Computed values

At the vdW-DF2 level, Au incorporated on the Co sublattice (Au_{Co}) in CoPtGe2 (P21/m, No. 11) (on 1 of 8 sublattice sites) shows a mean density of states in a window of roughly ±0.4 eV centred on E_F of 0.357 states/eV per atom. According to vdW-DF2, ScMnNi4 (F-43m) has a mean density of states in a window of roughly ±0.4 eV centred on E_F of 0.904 states/eV per atom, a spin polarisation in the vicinity of the Fermi level of -29.99 % and a maximum local spin moment of 3.628 μ_B. According to DFT-LDA, V5InC2 (Immm, No. 71) (remark: doubtful: it includes the strain energy of another functional's geometry) has a ΔH_f of -0.30 eV per atom. At the r2SCAN+rVV10 level, the (010) surface of NiV2Se4 (C2/m, No. 12) (8.3 Å slab) shows a mean density of states in a window of roughly ±0.2 eV centred on E_F of 0.753 states/eV per atom. At the r2SCAN meta-GGA level, BiGaO3 (P21/c, No. 14) shows an atomic volume of 14.3 Å³ per atom. At the r2SCAN meta-GGA level, Mg4Zr4Pd3AuIn4 (P-43m, No. 215) shows an E_mix (ref. MgZrPdIn and MgZrAuIn, both F-43m) of -3.794 meV atom⁻¹. At the r2SCAN+rVV10 level, the (110) surface of CoPtCuAl5 (P4mm) (10.0 Å film) (remark: doubtful: it includes the strain energy of another functional's geometry) shows an E_surf of 1.67 J/m². According to DFT (PBEsol), Nb3WMo2 (Imma, No. 74) has a frequency of the lowest Γ-point optical mode (negative values denote imaginary frequencies) of 126.2 cm⁻¹.